Calculated properties

optB88-vdW//rev-vdW-DF2 gives the bond scission of adsorbed CH$_{3}$CO that gives CH$_{3}$C* and O* on molybdenum (111) (remark: the same calculation in rev-vdW-DF2 missed its lab check) a forward barrier E$_{a}$,fwd, referenced to the adsorbed reactant of 0.42 eV. optB88-vdW//rev-vdW-DF2 predicts that the dissociation step *CHCO → *CH + *CO on the (10-15) facet of Ru (remark: the same calculation in rev-vdW-DF2 missed its lab check) has a forward barrier E$_{a}$,fwd, referenced to the adsorbed reactant of 0.58 eV. r2SCAN+rVV10//rev-vdW-DF2 predicts that the ligand-dissociation step Co(cyclo[CCHCHCHCH])(CO)$_{2}$* ⟶ Co(CO)$_{2}$* + cyclo[CCHCHCHCH]* at the Co(0001) surface (remark: the same calculation in rev-vdW-DF2 missed its lab check; its magnetic state may differ from rev-vdW-DF2's) has a forward barrier E$_{a}$,fwd, referenced to the adsorbed reactant of 0.89 eV. rev-vdW-DF2 gives the reaction TiCpCl2* → TiCl2* + (Cp)* on Al-terminated γ-TiAl(110) (remark: this method missed its lab check) a forward barrier E$_{a}$,fwd, referenced to the adsorbed reactant of 1.36 eV.